{"formula": "K₃Pu₂O₇", "sg": "Cmc2₁", "xc": "r2SCAN+U", "mean Bader basin volume (K) [Å³]": 19.4, "mean Bader basin volume (Pu) [Å³]": 14.2, "mean Bader basin volume (O) [Å³]": 15.8}
{"formula": "Ag₄B₉Se₉", "sg": "P-1", "xc": "r²SCAN", "mean Bader basin volume (Ag) [Å³]": 23.6, "mean Bader basin volume (B) [Å³]": 7.2, "mean Bader basin volume (Se) [Å³]": 31.3}
{"formula": "HfTiCSe", "sg": "R3m", "xc": "r²SCAN", "mean Bader basin volume (Hf) [Å³]": 12.2, "mean Bader basin volume (Ti) [Å³]": 10.0, "mean Bader basin volume (C) [Å³]": 14.4, "mean Bader basin volume (Se) [Å³]": 22.3}
{"formula": "Sc₅HfPt₆", "sg": "Immm", "xc": "r²SCAN", "mean Bader basin volume (Sc) [Å³]": 10.2, "mean Bader basin volume (Hf) [Å³]": 12.4, "mean Bader basin volume (Pt) [Å³]": 25.2}
{"formula": "NiPdTe₃", "sg": "Pm", "xc": "r²SCAN", "mean Bader basin volume (Ni) [Å³]": 13.1, "mean Bader basin volume (Pd) [Å³]": 19.7, "mean Bader basin volume (Te) [Å³]": 28.5}
{"formula": "Ti2FeIr2AgAl2", "sg": "P-4m2", "xc": "r²SCAN", "mean Bader basin volume (Ti) [Å³]": 9.2, "mean Bader basin volume (Fe) [Å³]": 14.4, "mean Bader basin volume (Ir) [Å³]": 25.8, "mean Bader basin volume (Ag) [Å³]": 17.7, "mean Bader basin volume (Al) [Å³]": 6.3}
{"formula": "HoTiSi", "sg": "P4/nmm", "xc": "r²SCAN", "mean Bader basin volume (Ho) [Å³]": 18.1, "mean Bader basin volume (Ti) [Å³]": 13.6, "mean Bader basin volume (Si) [Å³]": 29.2}
{"formula": "Pd₂InBi", "sg": "P4/mmm", "xc": "r²SCAN", "mean Bader basin volume (Pd) [Å³]": 19.1, "mean Bader basin volume (In) [Å³]": 16.1, "mean Bader basin volume (Bi) [Å³]": 23.9}
{"formula": "Mn₄Co₃Ni", "sg": "I4/mmm", "xc": "r²SCAN", "mean Bader basin volume (Mn) [Å³]": 10.7, "mean Bader basin volume (Co) [Å³]": 12.6, "mean Bader basin volume (Ni) [Å³]": 13.0}
{"formula": "Ca₃Al₂As₄", "sg": "C2/c", "xc": "r²SCAN", "mean Bader basin volume (Ca) [Å³]": 14.7, "mean Bader basin volume (Al) [Å³]": 7.3, "mean Bader basin volume (As) [Å³]": 39.8}
{"formula": "Ti2MoRh", "sg": "P4/mmm", "xc": "r²SCAN", "mean Bader basin volume (Ti) [Å³]": 9.9, "mean Bader basin volume (Mo) [Å³]": 19.6, "mean Bader basin volume (Rh) [Å³]": 20.9}
{"formula": "Sr₂CaAl₂P₄", "sg": "C2/m", "xc": "r²SCAN", "mean Bader basin volume (Sr) [Å³]": 20.2, "mean Bader basin volume (Ca) [Å³]": 13.2, "mean Bader basin volume (Al) [Å³]": 6.5, "mean Bader basin volume (P) [Å³]": 35.9}